Calculated properties

Ga–In pair (neutral atoms, isolated), lowest electronic state found, head-on collision, by centre-of-mass energy | scalar-relativistic PBE0 (remark: not checked against measurements) | distance of closest approach r$_0$ at E = 1000 eV: 0.634 angstrom | distance of closest approach r$_0$ at E = 3000 eV: 0.4569 angstrom
an isolated pair of neutral Ru and Ba atoms, lowest electronic state found, head-on collision, by centre-of-mass energy | scalar-relativistic PBE0 (remark: not checked against measurements) | distance of closest approach r$_0$ at E = 1000 eV: 0.717 angstrom | distance of closest approach r$_0$ at E = 3000 eV: 0.519 angstrom
Cu–Os pair (neutral atoms, isolated), lowest electronic state found, head-on collision, by centre-of-mass energy | scalar-relativistic MP2 (remark: not checked against measurements; lacks spin-orbit coupling, which matters here) | distance of closest approach r$_0$ at E = 1 eV: 1.865 angstrom | distance of closest approach r$_0$ at E = 30 eV: 1.332 angstrom | distance of closest approach r$_0$ at E = 100 eV: 1.086 angstrom
In–Ir pair (neutral atoms, isolated), lowest electronic state found, head-on collision, by centre-of-mass energy | scalar-relativistic MP2 (remark: not checked against measurements) | distance of closest approach r$_0$ at E = 300 eV: 0.995 angstrom
F–Ti pair (neutral atoms, isolated), lowest electronic state found, head-on collision, by centre-of-mass energy | scalar-relativistic LDA (remark: not checked against measurements) | distance of closest approach r$_0$ at E = 1000 eV: 0.3786 angstrom | distance of closest approach r$_0$ at E = 3000 eV: 0.2334 angstrom
Mg–Fe pair (neutral atoms, isolated), lowest electronic state found, head-on collision, by centre-of-mass energy | scalar-relativistic ωB97M-V (remark: not checked against measurements) | distance of closest approach r$_0$ at E = 1000 eV: 0.4266 angstrom | distance of closest approach r$_0$ at E = 3000 eV: 0.2808 angstrom
an isolated pair of neutral He and Ni atoms, lowest electronic state found, head-on collision, by centre-of-mass energy | scalar-relativistic MP2 (remark: not checked against measurements) | distance of closest approach r$_0$ at E = 3000 eV: 0.1218 angstrom
Pt–Pb pair (neutral atoms, isolated), lowest electronic state found, head-on collision, by centre-of-mass energy | scalar-relativistic MP2 (remark: not checked against measurements; lacks spin-orbit coupling, which matters here) | distance of closest approach r$_0$ at E = 1 eV: 1.906 angstrom | distance of closest approach r$_0$ at E = 3 eV: 1.857 angstrom | distance of closest approach r$_0$ at E = 10 eV: 1.737 angstrom | distance of closest approach r$_0$ at E = 30 eV: 1.561 angstrom | distance of closest approach r$_0$ at E = 100 eV: 1.308 angstrom
system of two uncharged As atoms in free space, lowest electronic state found, head-on collision, by centre-of-mass energy | scalar-relativistic LDA (remark: not checked against measurements) | distance of closest approach r$_0$ at E = 1 eV: 1.617 angstrom | distance of closest approach r$_0$ at E = 3 eV: 1.568 angstrom | distance of closest approach r$_0$ at E = 10 eV: 1.453 angstrom | distance of closest approach r$_0$ at E = 30 eV: 1.275 angstrom | distance of closest approach r$_0$ at E = 100 eV: 1.025 angstrom | distance of closest approach r$_0$ at E = 300 eV: 0.806 angstrom
C–Ti pair (neutral atoms, isolated), lowest electronic state found, head-on collision, by centre-of-mass energy | scalar-relativistic CCSD(T) (remark: not checked against measurements) | distance of closest approach r$_0$ at E = 1 eV: 1.243 angstrom | distance of closest approach r$_0$ at E = 3 eV: 1.189 angstrom | distance of closest approach r$_0$ at E = 10 eV: 1.072 angstrom | distance of closest approach r$_0$ at E = 30 eV: 0.914 angstrom | distance of closest approach r$_0$ at E = 100 eV: 0.712 angstrom | distance of closest approach r$_0$ at E = 300 eV: 0.524 angstrom
an isolated pair of neutral Mg and As atoms, lowest electronic state found, head-on collision, by centre-of-mass energy | scalar-relativistic Hartree-Fock (remark: not checked against measurements) | distance of closest approach r$_0$ at E = 1000 eV: 0.4622 angstrom | distance of closest approach r$_0$ at E = 3000 eV: 0.3056 angstrom
Ni–Hf pair (neutral atoms, isolated), lowest electronic state found, head-on collision, by centre-of-mass energy | scalar-relativistic MP2 (remark: not checked against measurements; lacks spin-orbit coupling, which matters here; less sure, as one determinant describes the pair poorly; far from CCSD(T), as second order isn't enough) | distance of closest approach r$_0$ at E = 1 eV: 1.559 angstrom | distance of closest approach r$_0$ at E = 3 eV: 1.515 angstrom | distance of closest approach r$_0$ at E = 10 eV: 1.406 angstrom